First-principles data

Crystal & Space group & Case & Theory & Remark & Result \\
\hline
La4AgZn2Al & C2/m & - & r²SCAN & - & density of states N(E) averaged over approximately EF ± 0.4 eV 0.889 states/eV per atom \\
Hf4Al2S & #2 & - & r²SCAN & - & density of states N(E) averaged over approximately EF ± 0.4 eV 0.468 states/eV per atom \\
BaSr3Ca2Tc2O12 & P-4 & - & HSE12s+SOC & doubtful: the run may have ended in a false, metastable or unconverged electronic or spin state & density of states N(E) averaged over approximately EF ± 0.4 eV 0.259 states/eV per atom \\
HfWSi & Pnma & C substituting for Si, 1 in 8 & r²SCAN & - & density of states N(E) averaged over approximately EF ± 0.4 eV 0.379 states/eV per atom \\
TiPd2 & #139 & Cu-for-Ti substitution, 1-in-9 replacement & r²SCAN & - & density of states N(E) averaged over approximately EF ± 0.4 eV 0.584 states/eV per atom \\
WMoCu2Al8 & #149 & Ga-for-Al substitution (next to 6 Al, 3 Cu and 3 W), 1-in-24 replacement & r²SCAN & - & density of states N(E) averaged over approximately EF ± 0.4 eV 0.543 states/eV per atom \\
Zn3Ga2Ge3N8 & Cmm2 & Bi substituting for Ge (site 2 of 2), 1 in 6 & r2SCAN+SOC & - & density of states N(E) averaged over approximately EF ± 0.4 eV 0.093 states/eV per atom \\
Ca2Mg3Zn & P63/mmc & - & GGA-PBEsol & - & density of states N(E) averaged over approximately EF ± 0.4 eV 0.601 states/eV per atom; Hill shear modulus 22.47 GPa; Hill-averaged Young's modulus 55.39 GPa; C11 62.45 GPa; C12 18.57 GPa; C13 19.97 GPa \\
Ta5B2Ge & #69 & Hf-for-Ta substitution (4-fold site), 1-in-20 replacement & r²SCAN & - & density of states N(E) averaged over approximately EF ± 0.4 eV 0.357 states/eV per atom \\
Sc3HfPd4 & #166 & Nb-for-Hf substitution, 1-in-4 replacement & GGA-PBEsol & - & density of states N(E) averaged over approximately EF ± 0.4 eV 0.831 states/eV per atom \\
Pd2Au3In3 & #157 & - & r2SCAN+SOC & - & density of states N(E) averaged over approximately EF ± 0.4 eV 0.235 states/eV per atom \\
WRu5Si4 & #123 & neutral missing Ru atom (8-fold site), periodic cell with 40 atoms & GGA-PBEsol & - & density of states N(E) averaged over approximately EF ± 0.4 eV 0.372 states/eV per atom \\
PdAu2Cu2Zn2 & #12 & In-for-Zn substitution, 1-in-8 replacement & r²SCAN & - & density of states N(E) averaged over approximately EF ± 0.4 eV 0.287 states/eV per atom \\
EuGe2-type barium silicide & - & neutral C interstitial defect, periodic cell with 27 atoms & TM & - & density of states N(E) averaged over approximately EF ± 0.4 eV 0.371 states/eV per atom \\
HgSb2 & #164 & Bi-for-Sb substitution, 16.7% Bi doping & GGA-PBEsol & - & density of states N(E) averaged over approximately EF ± 0.4 eV 0.372 states/eV per atom \\
IrO2 & Pa-3 & H substituting for O, 6.25% H & HSE & - & density of states N(E) averaged over approximately EF ± 0.4 eV 0.453 states/eV per atom \\
dihafnium silicide & #140 & Zn-for-Si substitution, 1-in-8 replacement & GGA-PBEsol & - & density of states N(E) averaged over approximately EF ± 0.4 eV 0.622 states/eV per atom \\
TaN & P-62m & Pd substituting for Ta (3-fold site), 1 in 18 & DFT-LDA & - & density of states N(E) averaged over approximately EF ± 0.4 eV 0.219 states/eV per atom \\
Ca2ScPd4Ge3 & #115 & - & AM05 & - & density of states N(E) averaged over approximately EF ± 0.4 eV 0.583 states/eV per atom \\
NaPd3Ge2 & #74 & Pt-for-Pd substitution (site 2 of 2), 1-in-18 replacement & HSE & - & density of states N(E) averaged over approximately EF ± 0.4 eV 0.174 states/eV per atom \\
Nb2Mo6C3N5 & P3m1 & W substituting for Mo (site 2 of 6), 5.56% W & DFT-LDA & - & density of states N(E) averaged over approximately EF ± 0.4 eV 0.341 states/eV per atom \\
Ti3Ta3Si4 & #5 & neutral antisite Ti on the Ta sublattice (6-fold site), periodic cell with 30 atoms & SG4 & - & density of states N(E) averaged over approximately EF ± 0.4 eV 0.410 states/eV per atom \\
Cu9Al2In & Immm & - & GGA-PBEsol & - & density of states N(E) averaged over approximately EF ± 0.4 eV 0.265 states/eV per atom; highest Γ-point phonon frequency of the simulation cell 309.0 cm^-1; energy of mixing ΔE_mix (reference states: Cu3Al and Cu3In, both in space group Fm-3m) 1.912 meV/atom \\
WMo8Pt3 & #10 & neutral antisite Pt on the Mo sublattice (site 4 of 5), periodic cell with 24 atoms & GGA-PBEsol & - & density of states N(E) averaged over approximately EF ± 0.4 eV 0.798 states/eV per atom \\